Within HSE, orthorhombic AgPtRhO₄ [Imma] is found to have a calculated smallest direct band-gap energy E_g,dir of 2.38 eV, a calculated band gap with SOC of 2.30 eV and a calculated smallest same-k valence-to-conduction gap with SOC of 2.44 eV.
Within r²SCAN, PbInGaF6 [P312] is found to have a V_zz(Pb) of 18.0 ×10²¹ V/m², a η_Q(Pb) of 0.00, a V_zz(In) of -0.127 ×10²¹ V/m², a η_Q(In) of 0.00, an In quadrupolar coupling constant C_Q (absolute value) of 2.36 MHz and a highest-frequency In NQR line of 0.394 MHz.
BaAg10Zn2 [Fmmm] was studied in r²SCAN, where its modulus of elasticity in shear equals 19.5 GPa, its elastic modulus equals 54.0 GPa, its Poisson's ratio ν equals 0.38, its crystallographic density D_x equals 8.98 g/cm^3, its bulk modulus B equals 76.1 GPa and its universal anisotropy equals 1.8.
orthorhombic Cs₂RbYCl₆ [Pmmn] was studied in r2SCAN+rVV10, where its V_zz(Cs) equals 3.30 ×10²¹ V/m², its η_Q(Cs) equals 0.80, its Cs quadrupolar coupling constant C_Q (absolute value) equals 0.274 MHz, its highest-frequency Cs NQR line equals 0.055 MHz, its V_zz(Rb) equals -2.81 ×10²¹ V/m² and its η_Q(Rb) equals 0.89.